When the aqueous SiH2(GeH3)-GeH3 + HF reaction (Si–Ge cleavage, SiGe cluster model) (3 added explicit waters, c(etchant) = 1 mol/L, along the associative path) is calculated with DLPNO-CCSD(T)/CBS//B3LYP-D4 plus ωB97M-V/SMD solvation (remark: this method missed its lab check; the change with temperature is unreliable; ωB97M-V's barriers for Ge and SiGe are far above those from measured etch rates), the log10 of the Eyring rate per bond in s⁻¹ (80 °C, 1 mol/L of etchant) is -3.8.
When one HF molecule in P-doped silica glass (PSG, atomic P/Si = 1/8, Si32P4O74 supercell) (passing through a ring of 8 Si, 1 P and 9 O at one periodic cell's bottleneck, centred 2.24 Å from the nearest atom of the undisturbed structure, closest contact 1.51 Å between H of the gas and O of the glass) is calculated with PBE0-D3(BJ) on r2SCAN+rVV10 geometries (remark: not checked against measurements; the glass is a bond-switching model), the barrier to permeation (highest point of the easiest path through the glass, relative to the free gas) is 0.13 eV and the barrier to diffusion (highest point of the easiest path through the glass, relative to the lowest site) is 0.82 eV.